ordered AuIn<sub>0.5</sub>Ga<sub>0.5</sub> (P2<sub>1</sub>/m, No. 11), (001)-oriented surface, terminated by a half layer of Ga, with Au beneath by DFT (r2SCAN) => work function Φ 4.56 eV
ScSiTe<sub>3</sub> (P-31m, No. 162) by r2SCAN+rVV10 with HSE06 band edges => p-type doping limit above the VBM 0.05 eV, n-type Fermi-level limit below the conduction band edge -0.47 eV
TbErAg2Se4 (Cmm2), Zr on Er's site by r2SCAN with HSE06 band edges (remark: further charges may be stable; 4f levels left out) => (+/0) donor level above the valence band 1.21 eV, donor ionization energy (+/0) 0.61 eV
SrTaF7 (P21/m), O on F's site, site 4f at 0.19 0.08 0.64, in the growth that favours it most by r2SCAN with HSE06 band edges => formation energy with the Fermi level at midgap 1.75 eV
Sr(AsF<sub>6</sub>)F (P-1, No. 2), (001)-oriented surface, F-terminated, with F beneath, from the bulk band edges by DFT (r2SCAN) => CBM depth below vacuum 4.15 eV
ScWN<sub>3</sub> (P2<sub>1</sub>/m, No. 11), W<sub>Sc</sub> by r2SCAN with HSE06 band edges => (3+/2+) triple donor level above the valence band 1.55 eV, (3+/2+) triple donor level below the conduction band 1.03 eV, (2+/+) double donor level above the valence band 1.75 eV, (2+/+) double donor level below the conduction band 0.84 eV, (+/−) transition level above the valence band 2.23 eV, (+/−) transition level below the conduction band 0.36 eV
LaSbS<sub>2</sub>Br<sub>2</sub> (P2<sub>1</sub>/c, No. 14), Te<sub>Sb</sub>, reduced coordinates (0.23, 0.05, 0.96), position 4e by r2SCAN+rVV10 with HSE06 band edges => zero-phonon transition energy for hole capture by the q = 0 defect 1.53 eV, reorganization energy for hole capture by the q = 0 defect 0.83 eV, average phonon energy for hole capture in charge state 0 17 meV, Huang–Rhys factor S (lower bound, hole capture, q = 0) 49.3, ΔE<sub>b</sub> (classical, nonradiative hole capture, q = 0) 0.15 eV, peak photon energy emitted if hole capture by the 0 charge state is radiative 0.70 eV
hexagonal La<sub>2</sub>O<sub>3</sub> (P-3m1, No. 164), Sr<sub>La</sub> by hybrid DFT (HSE06) => acceptor ionization energy (0/−) 0.49 eV, (0/−) acceptor level below the conduction band 4.81 eV
weberite-type Ca<sub>2</sub>Sb<sub>2</sub>O<sub>7</sub>, N<sub>O</sub>, reduced coordinates (0, 0.25, 0.85), position 4e by hybrid DFT (HSE06) => (3+/2+) triple donor level above the valence band 0.35 eV, (3+/2+) triple donor level below the conduction band 3.43 eV, acceptor ionization energy (0/−) 1.73 eV, (0/−) acceptor level below the conduction band 2.05 eV
monoclinic HfO<sub>2</sub>, nearest-neighbor W<sub>Hf</sub>–Ba<sub>Hf</sub> pair by hybrid DFT (HSE06) (remark: the host may rearrange around Ba_Hf–W_Hf(+2)) => (2+/+) double donor level above the valence band 0.53 eV, (2+/+) double donor level below the conduction band 5.16 eV
TiRh4Zn2Al (P4/mmm) by DFT (r2SCAN) => minimum Rh–Al interatomic distance 2.58 Å, minimum Rh–Zn interatomic distance 2.58 Å, minimum Ti–Rh interatomic distance 2.61 Å
cubic diamond (C), Al<sub>C</sub> by hybrid DFT (HSE06) (remark: shallow levels aren't counted) => highest stable q 1 e, lowest stable charge state q<sub>min</sub> -1 e
stage-2 lithiated graphite (LiC<sub>12</sub>), (0001)-oriented surface, terminated by 6 C, with Li beneath by r2SCAN+rVV10 => C surface-atom displacement along the outward normal, referenced to the slab center 0.01 Å
Cs<sub>2</sub>CrCl<sub>4</sub> (I4/mmm, No. 139), (001)-oriented surface, CsCl-terminated, with CrCl<sub>2</sub> beneath by r2SCAN+rVV10 => atom-projected moment m of the Cr atoms closest to the surface 3.48 μB
CuH (P6<sub>3</sub>mc, No. 186), (10-10)-oriented surface, CuH-terminated, with CuH beneath, from the bulk band edges by DFT (r2SCAN) => VBM depth below vacuum 4.57 eV
LiMg4Os2H13 (P63/mmc), Li on Mg's site, site 4f at 1/3 2/3 0.55 by DD-RSH-CAM => (+/−) transition level above the valence band 2.11 eV, (+/−) transition level below the conduction band 3.69 eV